Computed values

According to HSE06, gadolinium incorporated on the copper sublattice in copper(I) oxide (Pn3̄m) (remark: spin-orbit coupling matters here, and is left out; a less sure level; may be too deep; 4f levels left out) has an ε(2+/+) − Ev of 1.34 eV and an Ec − ε(2+/+) of 0.70 eV.
At the r2SCAN+rVV10 level, the reaction C6H17N2Si* + NH3 → SiMe2(NMe2)2 + NH2* at a full inhibitor layer of bis(dimethylamino)dimethylsilane (bound by SiMe2(NMe2)2 → SiC6H17N2* + ½ H2; 1.9 per nm²) on clean (0001) surface of ruthenium (1.57 nm² surface unit cell) (remark: the reference surface relaxed to a lower form) shows a q_Bader of the reacting C atom at the transition state of -1.21 e and a q_Bader of the reacting H atom at the transition state of 0.39 e.
According to r2SCAN-D4//ωB97X-D3(BJ), gas-phase BF⁺ production via e⁻ + BF(NH₂) → BF⁺ + NH₂ + 2e⁻ (remark: not checked against measurements) has a 0 K thermochemical limit for the reaction of 14.33 eV.
At the r2SCAN-D4//ωB97X-D3(BJ) level, the gas-phase ion-pair formation e⁻ + InMe2(CF3) → InMe2⁺ + CF3⁻ + e⁻ (remark: not checked against measurements) shows a 0 K thermochemical limit for the reaction of 6.93 eV.